Simulation summary

compound & case & method & remark & result \\
\hline
bilayer of H-WSTe (S-W-Te from the bottom) on WSe2 sliding from AbA BcB to AbA CaC stacking & stacking sequence read from the bottom up, capital letters denote anions, lattice-matched by strain & DFT-LDA & not checked against measurements; the LDA lacks long-range dispersion & interlayer binding energy (in AbA BcB stacking) 13.83 meV/Å² \\
vertical heterostructure of one InSe monolayer on one polar α-In2Se3-type Ga2Te3 monolayer & (1×1)/(1×1) heterostructure, polar layer lattice-matched by strain and polarized away from the InSe on its six-coordinate side & r²SCAN+rVV10 & not checked against measurements & interlayer binding energy per unit area 16.06 meV Å⁻²; spacing of the atomic planes bounding the van der Waals gap 3.280 Å; ΔV (vacuum above minus vacuum below) -0.926 V; areal density of electrons transferred from the polar layer to InSe 0.81 ×10¹² cm⁻² \\
5-layer stack of MoS2 in AbA BcB CbC BaB AbA stacking & stacking notation starts at the bottom, capitals mark anions & DFT-LDA & not checked against measurements; the LDA lacks long-range dispersion & binding energy per interface between layers 12.73 meV Å⁻² \\
vertical heterostructure of one HfSe2 monolayer on one polar α-In2Se3-type Ga2Se3 monolayer & HfSe2 (1×1) on the four-coordinate face of the polar monolayer (1×1), the latter strained to match and polarized toward the interface & rev-vdW-DF2 & not checked against measurements; rough, as the gap is nearly or fully closed & interlayer binding energy per unit area 18.69 meV Å⁻²; spacing of the atomic planes bounding the van der Waals gap 3.070 Å \\
a 5-layer stack of WSe2 in AbA BcB CaC AcA CbC stacking & sites lettered from the bottom, anions in capitals & DFT-LDA & not checked against measurements; the LDA lacks long-range dispersion & binding energy per interface between layers 12.69 meV Å⁻² \\
8L WS2 (AbA BcB CaC AbA BcB CaC AbA BcB stacking) & stacking notation starts at the bottom, capitals mark anions & DFT-LDA & not checked against measurements; the LDA lacks long-range dispersion & binding energy per interface between layers 12.10 meV Å⁻² \\
antiparallel bilayer of SnS2 on GaS sliding from AbbA BaC to AbbA CbA stacking & stacking sequence read from the bottom up, capital letters denote anions, lattice-matched by strain & DFT-LDA & not checked against measurements; the LDA lacks long-range dispersion & interlayer binding energy (in AbbA CbA stacking) 9.52 meV/Å² \\
antiparallel bilayer of H-MoTe2 sliding from AbA BaB to AbA CbC stacking & stacking notation starts at the bottom, capitals mark anions & DFT-LDA & not checked against measurements; the LDA lacks long-range dispersion & binding energy between AbA BaB-stacked layers 15.68 meV Å⁻² \\
bilayer of WSSe (S-W-Se from the bottom) on MoSSe (Se-Mo-S from the bottom) sliding from AbA BcB to AbA CaC stacking & stacking sequence read from the bottom up, capital letters denote anions, lattice-matched by strain & rev-vdW-DF2 & not checked against measurements; sensitive to the choice of valence shells & binding energy between AbA CaC-stacked layers 22.63 meV Å⁻²; sliding barrier Eb from the AbA CaC state 17.89 meV per unit cell; area-normalized sliding barrier from the AbA CaC state 1.979 meV Å⁻²; sliding barrier (out of AbA BcB stacking) 16.62 meV per unit cell; max. interlayer shear stress (initial stacking AbA CaC) 533 MPa \\
bilayer of α-In2Se3-type Ga2Se3 (fourfold side down) on α-In2Se3-type Ga2Se3 (fourfold side up) sliding from AcBbA BcCaB to AcBbA CaAbC stacking & stacking notation starts at the bottom, capitals mark anions & optB86b-vdW & not checked against measurements; sensitive to the choice of valence shells & interlayer binding energy per unit area 18.97 meV Å⁻²; peak shear stress between the layers 290 MPa \\
1L-BN on polar 1L-CuInP2Se6 & √7×√7 supercell stacked on 1×1 with a 19° rotation, lattice mismatch taken up by the polar layer, whose dipole points away from the BN on its side without Cu & r²SCAN+rVV10 & not checked against measurements & interlayer binding energy per unit area 14.25 meV Å⁻²; spacing of the atomic planes bounding the van der Waals gap 3.470 Å; ΔV (vacuum above minus vacuum below) -0.239 V; areal density of electrons transferred from the polar layer to BN -5.16 ×10¹² cm⁻² \\
bilayer of WSSe (Se-W-S from the bottom) on WSSe (S-W-Se from the bottom) sliding from AbA BcB to AbA CaC stacking & stacking notation starts at the bottom, capitals mark anions & rev-vdW-DF2 & not checked against measurements; sensitive to the choice of valence shells & interlayer binding energy per unit area 22.15 meV Å⁻²; interlayer sliding barrier 14.41 meV per unit cell; interlayer slip barrier per unit interface area 1.592 meV Å⁻²; peak shear stress between the layers 431 MPa \\